Crystal & Space group & Case & Functional & Remark & Result \\
\hline
Nb2ZnAl3 & P63/mmc & - & HSE & - & density of states within about 0.4 eV of the Fermi energy 0.307 states/eV per atom \\
BaLaNiBiO6 & Cm & Mo substituting for Bi, 1 in 4 & LDA+U & doubtful: the moment doesn't fit the electron count, so bands are partly filled on this k-mesh & net spin magnetization integrated over the cell 7.143 μB; highest spin moment of any atom 1.713 μB \\
BaSiF$_6$(1 1 0) slab & Fm$\bar{3}$m, No. 225 & 9.0 Å film & HSE & - & E$_{surf}$ 0.51 J/m2 \\
hafnium tantalum niobium carbide Hf$_3$Ta$_2$NbC$_6$ & P$\bar{3}$m1, No. 164 & Sc$_\text{Hf}$ defect (site 2 of 2), 1 in 9 & GGA-PBEsol & doubtful & substitution energy E$_{sub}$ 0.27 eV \\